Calculations on BaMg4Zn2 (space group Cmmm, no. 65) with DFT-r2SCAN yield an elastic shear modulus of 15.2 GPa, an elastic modulus (E) of 40.2 GPa, a lateral contraction ratio ν of 0.32, a density of 3.46 g/cm^3, a bulk modulus of 36.8 GPa and an elastic anisotropy index Aᵁ of 4.5.
Calculations on Hf2TaGa2 (space group P4/mbm) with DFT-r2SCAN yield a formation energy from the elements of -0.47 eV per atom.
Calculations on La2HfO5 (space group C2/c, no. 15) with DFT-r2SCAN yield a ratio of bulk modulus to shear modulus of 2.31, a longitudinal sound velocity of 5.62 km s⁻¹, a shear-wave speed c_s of 2.95 km s⁻¹, an average sound velocity of 3.29 km s⁻¹, a Debye temperature of 396 K and a minimum lattice thermal conductivity of 1.0 W/(m K).
With r2SCAN+rVV10, we obtain for C21H14O2Se (space group P1) a closest C–H contact distance of 1.08 Å, a closest C–O contact distance of 1.21 Å, a first-neighbor distance r(C–C) of 1.36 Å and a closest C–Se contact distance of 1.92 Å.